{"compound": "Cu2InGaO4", "space_group": "P-3m1", "system": "lead substituting for gallium, 1 in every 4 substituted", "method": "SevenNet-0 (machine-learned potential)", "substitution energy [eV]": 2.38}
{"compound": "antifluorite Rb2Te", "space_group": "Fm-3m", "system": "Se substituting for Te, 1 in 8", "method": "PBEsol", "substitution energy [eV]": -0.15}
{"compound": "WMoSTe3", "space_group": "P3m1", "system": "vanadium substituting for molybdenum, 1 in every 4 substituted", "method": "r²SCAN", "remark": "doubtful: it includes the strain energy of another functional's geometry", "substitution energy [eV]": 0.08}
{"compound": "SnGeSi3", "space_group": "R3m", "system": "aluminum substituting for silicon (site 2 of 6), 1 in every 18 substituted", "method": "PBEsol", "remark": "doubtful: it relaxed to a cell whose proportions differ from the given one's by over 8%", "substitution energy [eV]": 0.26}